* Ta2CaNaN4 (P2/m): LDA electronic density of states near the Fermi level (within about 0.4 eV) 0.257 states/eV per atom
* CoSb2O3Br2 (P-1), 2D slab, number of layers: 1: vdW-DF2 (remark: not the ground state) electron affinity (EA) 4.87 eV
* Sn3Cu2Au (P-3m1), (10-10) surface plane, 10.9 Å thick film: HSE06 electronic density of states near the Fermi level (within about 0.2 eV) 0.367 states/eV per atom
* wolframite-type MoMgO4 (P2/c), Zr_Mo, 25% Zr substitution: HLE17 net magnetic moment of the simulation cell (spin only) 2 μ_B, highest spin magnetic moment among all atomic sites 0.737 μ_B
* ZnHgTe2 (P1), V_Te^{×} (site 2 of 6), 24 atoms/cell: HSE06 mean outward relaxation of the nearest neighbours around the defect -0.282 Å, maximum host-atom displacement Δr_max 2.344 Å
* SnCu3 (P6_3/mmc), (10-10) surface plane, 14.3 Å thick film: HSE06 electronic density of states near the Fermi level (within about 0.2 eV) 0.278 states/eV per atom
* Au2RhY (I4/mmm): LDA formation energy per atom -0.69 eV/atom
* LiIO3 (P6_3), (10-10) surface plane, 4.7 Å thick film: PBEsol surface energy 0.27 J/m2
* Ba2H2Br3Cl (Pm): r2SCAN (remark: doubtful) CBM effective mass 0.57 m₀
* Hg2SnCs2Te4 (C2/m): HSE06 formation energy per atom -0.62 eV/atom
* SnNi3 (I4/mmm), Bi_Sn, substitution level 1/8: HSE06 ΔE_sub 1.14 eV
* LaO (I-43m): r2SCAN mean atomic volume 26.1 Å³ per atom
* GaAl3S4F4 (P3m1): SCAN (remark: doubtful: it includes the strain energy of another functional's geometry) mixing energy relative to GaSF and AlSF in the P3m1 structure 0.871 meV per atom
* Ru3PtGeSi3 (P4mm), (110) surface, 4.2 Å film: r2SCAN+SOC (remark: doubtful: it includes the strain energy of another functional's geometry) surface energy 1.20 J/m2
* Ti2LaBaO6 (P4/mmm): r2SCAN a 3.971 Å, c 7.901 Å
* CaCuAl (Pnma), (100) surface, 7.0 Å film: WC (remark: doubtful: it includes the strain energy of another functional's geometry) surface energy 1.23 J/m2
* AlCo8 (I4/mmm), (001) surface plane, 7.0 Å thick film: r2SCAN+rVV10 calculated bandgap energy 0.00 eV
* CrPrO4 (I4_1/amd), (100) surface plane, 10.8 Å thick film: PBEsol electronic density of states near the Fermi level (within about 0.2 eV) 1.295 states/eV per atom, spin polarisation of the electronic states near the Fermi level 99.99 %, highest spin magnetic moment among all atomic sites 1.782 μ_B
* Ni3Pd2Pt2Fe3 (P4mm): LDA electronic density of states near the Fermi level (within about 0.4 eV) 1.179 states/eV per atom, spin polarisation of the electronic states near the Fermi level -37.48 %, highest spin magnetic moment among all atomic sites 2.809 μ_B
* HfTi4C5 (I4/m), neutral C vacancy (next to 1 Hf and 5 Ti), 40-atom cell: TM electronic density of states near the Fermi level (within about 0.4 eV) 0.190 states/eV per atom
* Cu4Ag2Ni (R3m): WC electronic density of states near the Fermi level (within about 0.2 eV) 0.463 states/eV per atom
* Ge7Sb (R3m): LDA (VWN) (remark: doubtful: the k-mesh, or the interpolation on it, may be too coarse) electronic density of states near the Fermi level (within about 0.4 eV) 0.597 states/eV per atom
* Na2TcI6 (R-3): r2SCAN (remark: doubtful: it includes the strain energy of another functional's geometry) formation energy per atom -0.80 eV/atom
* Ir2RuW3 (P4/mmm), (101) surface plane, 10.7 Å thick film: optB86b-vdW electronic density of states near the Fermi level (within about 0.2 eV) 0.881 states/eV per atom
* Ni4La2GeP3 (P4mm): r2SCAN a 4.036 Å, c 9.773 Å
* CmO2 (Fm-3m): r2SCAN magnetic moment 2.00 μB per atom
* TiKS2 (R-3m): PBEsol+DMFT largest screened d-shell local moment in the paramagnetic phase 0.468 μ_B, largest instantaneous d-electron local moment 1.540 μ_B, effective mass enhancement 1.524
* Ni3Pt4Ta2 (C2/m): EAM (force field) mean atomic volume 14.0 Å³ per atom
* Mg4RhGa (I4/mcm), neutral Ga vacancy, 24-atom cell, from the pure elements: PET-OMAD-S (machine-learned potential) energy of formation 1.37 eV
* MnLi2F5 (C2/c), V_F^{×} (next to 2 Li and 1 Mn), 32-atom cell, chemical potentials of the pure elements: AM05 (remark: doubtful: it includes the strain energy of another functional's geometry) energy of formation 4.06 eV
* AlCoNb (Pnma), (100) surface plane, 12.1 Å thick film: PBEsol WF 4.38 eV
* InCo4S8 (F-43m): rMS-RPBEl (remark: doubtful: it includes the strain energy of another functional's geometry) formation energy per atom -0.32 eV/atom